Calculated properties

gallium aluminum arsenide (GaAl₂As₃) (No. 9), aluminum self-interstitial, in the growth that favours it most; r2SCAN with HSE06 band edges (remark: further charges may be stable); formation energy at the VBM for charge state +1: 1.55 eV
2H-BaNiO3 (P63/mmc), Cl on O's site, in the growth that favours it most; r2SCAN with HSE06 band edges (remark: further charges may be stable); formation energy at the VBM for charge state +1: 0.15 eV
lead titanium oxide (PbTi₂O₆) (No. 12), lead self-interstitial, in equilibrium with the phases into which the crystal would decompose; r2SCAN with HSE06 band edges (remark: further charges may be stable); formation energy at the VBM for charge state +2: -0.04 eV
barium hafnium oxide (Ba₂Hf₃O₈) (No. 12), hafnium-site niobium, site 4h at 0 0.26 0.5, in the growth that favours it most; r2SCAN with HSE06 band edges; formation energy at the VBM for charge state +1: -3.68 eV; formation energy at the VBM for charge state 0: 0.36 eV; formation energy at the VBM for charge state -1: 5.14 eV; formation energy at the VBM for charge state -2: 10.52 eV; formation energy at the VBM for charge state -3: 16.43 eV
barium yttrium oxide (Ba₂Y₂O₅) (No. 12), yttrium-on-barium antisite defect, in the growth that favours it most; r2SCAN with HSE06 band edges (remark: further charges may be stable); formation energy at the VBM for charge state +1: -2.75 eV; formation energy at the VBM for charge state 0: 1.56 eV
wadsleyite (Mg2SiO4) (Imma), O vacancy, site 4e at 0 0.25 0.78, in the growth that favours it most; r2SCAN with HSE06 band edges (remark: further charges may be stable); formation energy at the VBM for charge state +2: -4.28 eV; formation energy at the VBM for charge state +1: -1.52 eV; formation energy at the VBM for charge state 0: 2.75 eV
Y₂O₂Te (No. 139), oxygen-site fluorine, in the growth that favours it most; r2SCAN with HSE06 band edges (remark: further charges may be stable); formation energy at the VBM for charge state 0: 0.02 eV
barium tungsten oxide (BaWO₄) (No. 14), barium self-interstitial, in the growth that favours it most; r2SCAN with HSE06 band edges (remark: further charges may be stable); formation energy at the VBM for charge state +2: -3.44 eV; formation energy at the VBM for charge state +1: 0.42 eV
LiTaO3 (Pnma), Ti on Ta's site, in the growth that favours it most; r2SCAN with HSE06 band edges; formation energy at the VBM for charge state 0: 1.77 eV; formation energy at the VBM for charge state -1: 2.63 eV
alpha-NbO₂ (No. 88), niobium vacancy, site 16f at 0.13 0.38 0.22, in the growth that favours it most; r2SCAN with HSE06 band edges (remark: further charges may be stable; The perfect crystal gains by a distortion that a defect or a carrier set off in another calculation, so it is probably unstable at 0 K, and these numbers are for the undistorted form); formation energy at the VBM for charge state +3: -1.53 eV; formation energy at the VBM for charge state +1: 0.54 eV
BaZn₂(AsO₄)₂ (No. 14), zinc-on-barium antisite defect, in the growth that favours it most; r2SCAN with HSE06 band edges; formation energy at the VBM for charge state +1: 0.22 eV
Ba₃P₆O₆N₈ (No. 147), oxygen-site fluorine, in equilibrium with the phases into which the crystal would decompose; r2SCAN with HSE06 band edges (remark: further charges may be stable); formation energy at the VBM for charge state +1: -0.73 eV
zinc indium gallium oxide (ZnInGaO₄) (No. 160), zinc-site hafnium, in the growth that favours it most; r2SCAN with HSE06 band edges (remark: further charges may be stable); formation energy at the VBM for charge state +2: -4.70 eV; formation energy at the VBM for charge state +1: -1.80 eV; formation energy at the VBM for charge state 0: 1.18 eV
BaGeOF4 (Pbcm), interstitial O, in the growth that favours it most; r2SCAN with HSE06 band edges; formation energy at the VBM for charge state +2: 1.52 eV; formation energy at the VBM for charge state +1: 1.65 eV
BaZnO2 (P3121), La on Ba's site, in the growth that favours it most; r2SCAN with HSE06 band edges (remark: further charges may be stable); formation energy at the VBM for charge state +1: -2.15 eV; formation energy at the VBM for charge state 0: 1.75 eV; formation energy at the VBM for charge state -1: 5.93 eV
barium tin oxide (Ba₄Sn₃O₁₀) (No. 139), barium-on-tin antisite defect, site 2a at 0 0 0, in the growth that favours it most; r2SCAN with HSE06 band edges; formation energy at the VBM for charge state -1: 6.56 eV; formation energy at the VBM for charge state -2: 8.03 eV